DFT results

loss of H⁻ from CF3SO3H on gas-phase electron attachment to leave neutral CF3SO3, parent molecule: trifluoromethanesulfonic acid / PBE0-D3(BJ)//ωB97X-D3(BJ) (remark: not checked against measurements) / thermochemical onset at 0 K: 3.86 eV
electron-induced dipolar dissociation of gaseous P2H4 into H⁻ and PH2PH⁺, parent molecule: diphosphane / PBE0-D3(BJ)//ωB97X-D3(BJ) (remark: not checked against measurements) / thermochemical onset at 0 K: 10.63 eV
gas-phase ion-pair formation e⁻ + WOCl4(NHMe2) → WCl4(NHMe2)⁺ + O⁻ + e⁻ / PBE0-D3(BJ)//ωB97X-D3(BJ) (remark: not checked against measurements) / thermochemical onset at 0 K: 11.60 eV
the gas-phase dissociative electron attachment e⁻ + AlH(NEtMe2) → Al(NEtMe2) + H⁻ / B2GP-PLYP-D3(BJ)//ωB97X-D3(BJ) (remark: not checked against measurements) / thermochemical onset at 0 K: 2.52 eV